Calculated properties

the reaction Co(CH2CHCH2)(CO)2* → Co(CH2CHCH2)(CO)* + CO* on Co(0001) was studied in harmonic transition-state theory on r2SCAN+rVV10//rev-vdW-DF2 (remark: the same calculation in rev-vdW-DF2 missed its lab check on barriers; its magnetic state may differ from rev-vdW-DF2's; the saddle has no imaginary mode on a rigid slab), where its log10 of the forward rate constant in s⁻¹ (200 °C) equals 13.0, its log10 of the forward rate constant in s⁻¹ (300 °C) equals 13.1 and its log10 of the forward rate constant in s⁻¹ (400 °C) equals 13.1.

The reaction RuCp2 → C10H9Ru* + H* (by C-H scission; RuCp2 = bis(cyclopentadienyl)ruthenium) at a full inhibitor layer of butylphosphonic acid (bound by BuPO3H2 → PC4H10O3* + ½ H2; 5.7 per nm²) on clean Ru(0001) (1.57 nm² cell) was studied in rev-vdW-DF2//r2SCAN+rVV10 (remark: not checked against measurements; a structure isn't fully relaxed; an inhibitor lifts off the surface, over an unknown barrier; from a constrained structure, not a true saddle; includes a rearrangement of the surface; the inhibitors move aside, over an unknown barrier; the reference layer relaxed to a lower form), where its transition-state energy (relative to the separated reactants) equals 4.54 eV, its activation barrier (from the adsorbed state) equals 5.03 eV and its shift of the transition-state energy by the inhibitor (inhibited less uninhibited surface, each at its best site) equals 6.25 eV.

An Al atom (in C4H10AlO4; bonded to 2 O, and to 2 O of the surface) of the adsorbed product of the step O-AlMe(OiPr)* + O3 → O-Al(OiPr)(OOOMe)* (earlier: AlMe2(OiPr) monomer binds at O-H and loses Me as CH4) on α-cristobalite SiO2(101) slab with single (Q3) silanols at a coverage of 4.9 nm⁻² (coverage 0.61 per nm²) was studied in r2SCAN ΔSCF on r2SCAN+rVV10 geometries (remark: not checked against measurements; the product may have lower forms), where its core-level Al 2p3/2 binding-energy shift (relative to Al bonded to O and 2 C in gaseous AlMe2(OiPr)) equals 0.84 eV, its initial-state part of the Al 2p3/2 shift (relative to Al bonded to O and 2 C in gaseous AlMe2(OiPr)) equals 1.37 eV and its final-state (screening) part of the Al 2p3/2 shift (relative to Al bonded to O and 2 C in gaseous AlMe2(OiPr)) equals -0.53 eV.

AsH3 adsorbed on bare TiN(100) (coverage 0.86 per nm², intact) was studied in RPBE (remark: the program warned about an electronic state), where its shortest bond from adsorbate As to surface Ti equals 2.98 Å.

Within r²SCAN, a (21-32) twin boundary in TaN with the WC structure (remark: not checked against measurements; the cut leaves faces that lie above the crystal's plain ones) is found to have a work of separation of 3.92 J/m².

Within r2SCAN+rVV10, iPrOH adsorbed on amorphous Al2O3 with 7.2 OH per nm² (coverage 0.90 per nm², intact) (remark: one small patch, and a learned potential made the glass; the surface is metastable, as it has a lower form) is found to have a shortest bond from adsorbate O to surface Al of 1.97 Å and a largest change in C-O bond length on adsorption of 0.038 Å.

Within optB88-vdW//rev-vdW-DF2, the reaction Mo(PhEt)2* + O* → Mo(PhEt)* + cyclo[C(CH2CH3)(O)CHCHCHCHCH]* on Mo(110) precovered with 4.6 O per nm² (1.75 nm² cell, PhEt: ethylbenzene) (remark: the same calculation in rev-vdW-DF2 missed its lab check on clean surfaces' barriers; the clean surface's value is doubtful; only an estimate, as no saddle converged; the clean surface's cell may differ in width; it binds differently on the clean surface) is found to have an energy of the transition state less that on the clean surface, both relative to the gas of 0.21 eV.

An O atom (bonded to 1 In, 1 Ga and 2 Zn at 1.87 to 2.17 Å) in amorphous In-Ga-Zn oxide (In:Ga:Zn = 1:1:4) (defect-free, quenched sample 2) was studied in HSE06 on r2SCAN geometries (remark: such values missed their lab check; a learned potential made the glass), where its quadrupole coupling C_Q of ¹⁷O equals 2.33 MHz.